Simulation summary

We ran r2SCAN+U on CuSn(BO3)2 [P-1] and found that its nearest neighbours (B–O) is 1.36 Å, its nearest neighbours (Cu–O) is 2.01 Å and its nearest neighbours (Sn–O) is 2.02 Å.

We ran r2SCAN+U on Cs2KNpCl6 (cesium potassium neptunium chloride) [R-3m] and found that its nearest neighbours (Np–Cl) is 2.73 Å, its nearest neighbours (K–Cl) is 2.98 Å and its nearest neighbours (Cs–Cl) is 3.82 Å.

We ran r²SCAN on Ba3Sc2PuO9 (barium scandium plutonium oxide) [P-3m1] and found that its nearest neighbours (Sc–O) is 2.03 Å, its nearest neighbours (Pu–O) is 2.06 Å and its nearest neighbours (Ba–O) is 2.88 Å.

We ran r2SCAN+rVV10 on CLYB [R-3m] and found that its nearest neighbours (Li–Br) is 2.69 Å, its nearest neighbours (Y–Br) is 2.76 Å and its nearest neighbours (Cs–Br) is 3.86 Å.

We ran r²SCAN on Mg2Hf4Zr [Cmmm] and found that its nearest neighbours (Hf–Hf) is 3.08 Å, its nearest neighbours (Mg–Mg) is 3.10 Å and its nearest neighbours (Zr–Zr) is 3.10 Å.

We ran r²SCAN on Na2Li2PtO4 (sodium lithium platinum oxide) [C2/m] and found that its nearest neighbours (Li–O) is 1.87 Å, its nearest neighbours (Pt–O) is 2.06 Å and its nearest neighbours (Na–O) is 2.39 Å.

When Ca2Pt7GaSi3 (calcium platinum gallium silicide) [I-4m2] is calculated with r²SCAN, the nearest neighbours (Pt–Si) is 2.35 Å, the nearest neighbours (Pt–Ga) is 2.83 Å, the nearest neighbours (Pt–Pt) is 2.83 Å and the nearest neighbours (Ca–Pt) is 3.08 Å.

We ran r²SCAN on Yb2Pd3Ge5 [Ibam] and found that its nearest neighbours (Pd–Ge) is 2.41 Å and its nearest neighbours (Yb–Ge) is 3.03 Å.